With PBEsol0, we obtain for Ge3PbTe4 (R3m) (at 2 gigapascals) an onset of strong absorption (10 per μm) of 1.877 eV, a reflectance at 589 nm of 55.94 %, a refractive index at 589 nm of 6.636, an extinction coefficient at 589 nm of 1.394, a refractive index at 193 nm of 1.180 and an extinction coefficient at 193 nm of 2.102.